Calculations on TiHfZr7 in P-6m2, #187 with BLYP (remark: doubtful: it includes the strain energy of another functional's geometry) yield a formation energy referenced to the P6/mmm phases of TiZr8 and TiHf8 of -12.97 meV atom⁻¹.